* Sc2TaVO8 [Amm2]: SevenNet-0 (machine-learned potential) V/N 14 Å^3/atom
* Rb2TiBr4I2 [C2/m]: PET-OMat-S (machine-learned potential) bulk modulus B 7 GPa
* CaYCo2Si [Imm2]: DFT-r2SCAN V/N 18 Å^3/atom
* IrAl3 [P6_3/mmc]: HSE03 V/N 15 Å^3/atom